{"compound": "Rh(111) on Ta3N5(110) (pseudobrookite structure)", "method": "r2SCAN+rVV10", "remark": "this method failed its lab check", "work of separation W_sep [J/m2]": 2.24, "work of adhesion Wad (at most 2γ_metal) [J/m2]": 2.24, "Young contact angle θY [deg]": 99}
{"compound": "monoclinic Al2O3(100) grown on CuAlTe2(103)", "method": "r2SCAN+rVV10 with HSE06 band edges", "valence band lineup (Al2O3 measured from CuAlTe2) [eV]": -3.27, "conduction band lineup (Al2O3 measured from CuAlTe2) [eV]": 1.26}
{"compound": "P-4m2 InGaAs2(100) [zincblende (110)] on P42/mnm MgF2(110)", "method": "r2SCAN+rVV10", "work of separation W_sep [J/m2]": 0.31, "minimum interfacial distance [Å]": 2.41, "dipole potential step across the interface [eV]": 0.05}
{"compound": "Mo(110)/Zr-terminated CaZrO3(010)", "method": "r2SCAN+rVV10", "interface distance d_int [Å]": 1.59}
{"compound": "Y2O3(110) grown on BP(110)", "method": "r2SCAN+rVV10 with HSE06 band edges", "valence band lineup (Y2O3 measured from BP) [eV]": -2.58, "conduction band lineup (Y2O3 measured from BP) [eV]": 1.15}
{"compound": "Ir2P/ZnO(0001) Schottky junction", "method": "r2SCAN meta-GGA", "specific interfacial energy [J/m2]": 0.85}
{"compound": "TaIr/CdZnTe2(110) Schottky junction", "method": "r2SCAN meta-GGA", "specific interfacial energy [J/m2]": 1.44}
{"compound": "Sc5Si3 on Si(111), with segregated La", "method": "r2SCAN with HSE06 band edges", "remark": "this method failed its lab check", "Schottky barrier Φn [eV]": 0.71, "Schottky barrier Φp [eV]": 0.41}
{"compound": "Pb0.5Sr0.5HfO3/KSb0.25Ta0.75O3 heterojunction on a (001) KTaO3 substrate", "method": "a dielectric-dependent hybrid + SOC", "valence band lineup (Pb0.5Sr0.5HfO3 measured from KSb0.25Ta0.75O3) [eV]": 1.238, "calculated bandgap of Pb0.5Sr0.5HfO3 [eV]": 3.877, "calculated bandgap of KSb0.25Ta0.75O3 [eV]": 4.103}
{"compound": "Zr5Si3 on ZnO(000-1)", "method": "r2SCAN meta-GGA", "specific interfacial energy [J/m2]": -2.89}
{"compound": "BaNb7O9(001) grown on InSe(0001) (P63/mmc)", "method": "r2SCAN+rVV10", "remark": "this method failed a lab check: work of separation", "work of separation W_sep [J/m2]": 0.61}
{"compound": "Im-3m K(110) on Fm-3m Ir(110)", "method": "r2SCAN+rVV10", "work of separation W_sep [J/m2]": 1.53, "minimum interfacial distance [Å]": 3.36, "ΔΦ (K relative to Ir) [eV]": -2.64}
{"compound": "TiAl(001)/La2SiO5(010)", "method": "r2SCAN+rVV10 with HSE06 band edges", "remark": "this method failed a lab check: a barrier's change between two metals on one substrate", "Schottky barrier Φn [eV]": 1.03, "Schottky barrier Φp [eV]": 5.21}
{"compound": "BaF2(111) grown on Mo(111)", "method": "r2SCAN+rVV10", "remark": "an idealized interface; this method failed its lab check", "reciprocal of the frozen-ion interface capacitance per unit area [m²/F]": -1.6, "interface contribution to EOT (frozen ions) [Å]": -0.6}
{"compound": "ZrCoBi(110) grown on SiB3(010)", "method": "r2SCAN+rVV10", "work of separation W_sep [J/m2]": 2.68, "minimum interfacial distance [Å]": 2.14, "dipole potential step across the interface [eV]": -0.82}
{"compound": "largely disordered Ba3Ir/a-ZrO2 stack, with 2 interfacial O atoms per nm²", "method": "r2SCAN with HSE06 band edges", "remark": "a learned potential made the glass; doubtful", "Schottky barrier Φp [eV]": 4.411}